Simulation summary

According to r²SCAN+U, orthorhombic CaNiIn2O5 (#55) has a ρ of 6.29 g/cc and an energy relative to the most stable decomposition products of 65 meV per atom.
At the r²SCAN+rVV10 level, orthorhombic TaWS4 (#51) (spin-paired calculation) shows a ρ of 7.24 g/cc, an atomisation energy per atom of 5.89 eV per atom and an electronic density of states at the Fermi level N(EF) of 0.349 per eV per atom.
At the DFT-r2SCAN level, half-Heusler HfIrAs shows a ρ of 13.10 g/cc, an energy relative to the most stable decomposition products of -53 meV per atom, an atomisation energy per atom of 6.48 eV per atom and an electronic density of states at the Fermi level N(EF) of 0.00 per eV per atom.
At the DFT-r2SCAN level, monoclinic LaCu3O6 (#14) shows a ρ of 5.90 g/cc and an atomisation energy per atom of 4.68 eV per atom.
At the DFT-r2SCAN level, tetragonal TaFe4 (#139) shows a ρ of 10.47 g/cc, an energy relative to the most stable decomposition products of 46 meV per atom, an atomisation energy per atom of 5.33 eV per atom and an electronic density of states at the Fermi level N(EF) of 0.70 per eV per atom.
According to DFT-r2SCAN, BN2 (Pa-3) has a ρ of 3.66 g/cc, an energy relative to the most stable decomposition products of 1467 meV per atom, an atomisation energy per atom of 4.71 eV per atom and an electronic density of states at the Fermi level N(EF) of 0.23 per eV per atom.
At the r²SCAN+rVV10 level, SiSe3 (Cc) shows a ρ of 4.16 g/cc, an energy relative to the most stable decomposition products of 61 meV per atom and an atomisation energy per atom of 3.55 eV per atom.
According to DFT-r2SCAN, trigonal NiAl2ZrN4 (#156) has a ρ of 5.08 g/cc, an energy relative to the most stable decomposition products of 81 meV per atom, an atomisation energy per atom of 5.85 eV per atom and an electronic density of states at the Fermi level N(EF) of 0.06 per eV per atom.
At the DFT-r2SCAN level, FeCo2Sn3 (Cmmm) shows a ρ of 8.39 g/cc, an energy relative to the most stable decomposition products of 131 meV per atom, an atomisation energy per atom of 3.93 eV per atom and an electronic density of states at the Fermi level N(EF) of 0.39 per eV per atom.
At the r²SCAN+rVV10 level, orthorhombic SrAgScTe3 (#63) shows a ρ of 5.99 g/cc, an energy relative to the most stable decomposition products of 36 meV per atom and an atomisation energy per atom of 4.09 eV per atom.
According to DFT-r2SCAN, trigonal Na2Fe2Ru2O9 (#165) has a ρ of 5.21 g/cc, an energy relative to the most stable decomposition products of 104 meV per atom and an atomisation energy per atom of 4.71 eV per atom.
According to r²SCAN+rVV10, AgZn2InSe4 (P-3m1) has a ρ of 6.18 g/cc, an energy relative to the most stable decomposition products of 37 meV per atom and an atomisation energy per atom of 3.13 eV per atom.
At the DFT-r2SCAN level, tetragonal Mn2BeSi3 (#99) shows a ρ of 5.34 g/cc, an energy relative to the most stable decomposition products of 6 meV per atom and an atomisation energy per atom of 4.31 eV per atom.
According to DFT-r2SCAN, monoclinic Ba2In2SnN4 (#15) (spin-paired calculation) has a ρ of 6.38 g/cc and an atomisation energy per atom of 3.69 eV per atom.
According to r²SCAN+U, orthorhombic RhOF (#31) has a ρ of 6.86 g/cc.
At the DFT-r2SCAN level, tetragonal Mg3NbO5 (#107) shows a ρ of 3.51 g/cc, an energy relative to the most stable decomposition products of 255 meV per atom and an atomisation energy per atom of 5.55 eV per atom.